1. GeS$_{4}$Sc$_{6}$Sn (C2/m, #12): DFT-r2SCAN minimum first-shell coordination distance d$_{min}$ of Ge 2.708 Å, distance from Ge to its farthest first-shell neighbor 2.752 Å
2. A15 triniobium germanide, under biaxial strain of -0.5% in the (111) plane: DFT-r2SCAN (remark: doubtful: the cells may differ in a second way, such as a distortion that only some of them made, so their differences needn't come from the stated change) minimum first-shell coordination distance d$_{min}$ of Ge 2.866 Å, distance from Ge to its farthest first-shell neighbor 2.882 Å, lattice strain perpendicular to the (111) planes 0.783 %
3. nickel monogermanide (NiGe) (C2/m, #12): DFT-r2SCAN minimum first-shell coordination distance d$_{min}$ of Ge 2.374 Å, distance from Ge to its farthest first-shell neighbor 2.488 Å
4. C$_{3}$GeSi$_{2}$ (Cm, #8): DFT-r2SCAN minimum first-shell coordination distance d$_{min}$ of Ge 1.934 Å, distance from Ge to its farthest first-shell neighbor 1.983 Å